Within PET-MAD-S 1.6 (machine-learned potential), a neutral Se vacancy (site 2 of 2) in Y₄CNSe₂ (space group #10) (pure-element reservoirs, 32-atom supercell) is found to have a formation energy of 4.76 eV. Within HSE06, the (11-20) surface of CrNbCN (space group R3m) (7.6 Å film) (remark: doubtful: it includes the strain energy of another functional's geometry) is found to have a surface energy of 3.70 J/m2. A neutral Ru-on-Ti antisite (site 3 of 3) in Ti3Ta2NbRu6 (space group I4mm) (24-atom cell, from the pure elements) was studied in r2SCAN, where its formation energy equals 1.67 eV. Ag₂SnSe₂Te (space group #36) was studied in PBEsol, where its volume equals 28.7 Å³/atom. Within HSE06, the (10-10) surface of FeCo3 (space group P-3m1) (6.4 Å film) is found to have a density of states within about 0.2 eV of the Fermi level of 0.318 states/eV per atom, a spin polarisation near the Fermi level of -24.22 % and a largest spin moment on one atom of 3.305 μB. The (101) facet of HgGa₂Po₄ (space group #121) (t_film = 11.0 Å) was studied in r2SCAN, where its mean distance to the nearest neighbour equals 2.707 Å, its distance between the film's outermost nuclei equals 10.17 Å and its shortest distance between two atoms equals 2.614 Å. The (100) surface of Ca2Ir2Ni (space group Immm) (4.3 Å film) was studied in v2-sregTM, where its work function equals 3.23 eV. Within r2SCAN, the (100) surface of ScHfCu (space group P4/nmm) (4.7 Å film) is found to have a mean distance to the nearest neighbour of 2.752 Å, a distance between the film's outermost nuclei of 2.995 Å and a shortest distance between two atoms of 2.705 Å. Within vdW-DF-cx, the (0001) surface of hexagonal YH3O3 (space group P63/m) (8.7 Å film) is found to have a theoretical smallest direct gap of 4.297 eV. Within r2SCAN+rVV10, ordered Ba₀.₂₅Sr₀.₇₅S (space group #123) is found to have a theoretical widest gap near the Fermi level of 2.664 eV and a theoretical gap between filled and empty levels of 2.664 eV. Re incorporated on the Sn sublattice in zeta′-Au₅Sn (sublattice concentration 1/4) was studied in optB88-vdW (remark: doubtful: it includes the strain energy of another functional's geometry), where its substitution energy equals 2.45 eV. The (001) surface of CeSI (space group Pbca) (3.7 Å film) was studied in PBEsol, where its net magnetic moment equals 0.33 μB/atom. Within rVV10, a neutral Tl vacancy (site 2 of 2) in Tl₂O (space group #166) (O-rich limit, 24-atom supercell) is found to have a formation energy of 0.57 eV. Within r2SCAN+SOC, ZrTiGeSi3 (space group C2221) is found to have a density of states within about 0.4 eV of the Fermi level of 0.354 states/eV per atom. U4Pd3PtAu16 (space group P-43m) was studied in r2SCAN, where its density of states within about 0.4 eV of the Fermi level equals 0.690 states/eV per atom, its spin polarisation near the Fermi level equals 37.50 % and its largest spin moment on one atom equals 2.569 μB. Within HSE06, the (11-20) surface of MgCd3S2Se2 (space group R3m) (10.5 Å film) is found to have an ionization energy of 6.36 eV.